Computed values

[SevenNet-0 (machine-learned potential)] tetragonal ScCr4C4 (I4/m): volume per atom = 10.2 Å3/atom